Calculated properties

- Y2S3 (R-3m, No. 166): r2SCAN+rVV10 shear modulus 18 GPa, Young's modulus (Y) 45 GPa
- HfVO4 (P2/c, No. 13): DFT (r2SCAN) shear modulus 103 GPa, Young's modulus (Y) 271 GPa
- CsCl-type PdAl: DFT (r2SCAN) shear modulus 60 GPa, Young's modulus (Y) 161 GPa
- SrCaPb (Pnma, No. 62): DFT (r2SCAN) shear modulus 20 GPa, Young's modulus (Y) 50 GPa